Computed values

crystal & symmetry & functional & compression modulus [GPa] \\
\hline
Rb$_{2}$Ni$_{9}$In$_{11}$ & R-3m, rhombohedral & r2SCAN+rVV10 & 46 \\